[HISS] rhombohedral GaAl4AsSb4 (space group R3m, No. 160), (11-20)-oriented surface, 4.3 Å thick film: E_vac − E_CBM = 3.6 eV
[HSE06] cubic Cs2NaTiF6 (space group Fm-3m, No. 225), (110)-oriented surface, 12.3 Å thick film: E_vac − E_CBM = 1.5 eV
[r2SCAN] orthorhombic Li2SrAsH (space group Cmcm, No. 63), (100)-oriented surface, 6.3 Å thick film: E_vac − E_CBM = 2.3 eV
[PBEsol+D3(BJ)] Zn3S2Se (space group P3m1), (11-20) surface, 7.7 Å film: E_vac − E_CBM = 3.7 eV
[HSE06] RuFeP4 (space group P2/m), (110) surface, 9.7 Å film: E_vac − E_CBM = 4.9 eV
[TASK] monoclinic Zr4S7Se (space group Cm, No. 8), 2D sheet, 3-layer stack: E_vac − E_CBM = 5.0 eV
[LDA+U] orthorhombic Ca2ZnO3 (space group Immm, No. 71), (100)-oriented surface, 9.7 Å thick film: E_vac − E_CBM = 2.7 eV
[HSE06] tetragonal Li2BaSiTe4 (space group I-42m, No. 121), (100)-oriented surface, 3.7 Å thick film: E_vac − E_CBM = 3.4 eV
[BEEF-vdW] trigonal SrSiV2O8 (space group P-3, No. 147), (10-10)-oriented surface, 9.2 Å thick film: E_vac − E_CBM = 6.0 eV
[PBEsol] CaMgF4, (001)-oriented slab, thickness: approx. 8 Å, indexing: ordered cell, substitution: H for outermost F: E_vac − E_CBM = 1.0 eV
[HSE06] YbBr2 (space group Pbcn), (001) surface, 10.8 Å film: E_vac − E_CBM = 2.6 eV
[r2SCAN+D3(BJ)-ATM] Mo3S2Se4, neutral Se vacancy (site 1 of 4) in a sheet, 27-atom supercell (remark: doubtful): E_vac − E_CBM = 4.5 eV